DFT results

compound; case; functional; remark; total electron-impact ionization cross section Q_ion(10 eV) [Å²]; total electron-impact ionization cross section Q_ion(12 eV) [Å²]; total electron-impact ionization cross section Q_ion(15 eV) [Å²]; total electron-impact ionization cross section Q_ion(20 eV) [Å²]; total electron-impact ionization cross section Q_ion(30 eV) [Å²]; total electron-impact ionization cross section Q_ion(50 eV) [Å²]
gaseous SeMeCl; name: chloro(methyl)selenium; binary-encounter-Bethe (BEB) theory on Hartree-Fock orbitals with an ωB97M-V threshold; not checked against measurements; 0.272; 0.773; 1.97; 4.39; 7.56; 9.94
gaseous SBr2; name: sulfur dibromide; binary-encounter-Bethe (BEB) theory on Hartree-Fock orbitals with an ωB97M-V threshold; not checked against measurements; 0.146; 0.613; 2.22; 5.16; 8.60; 11.0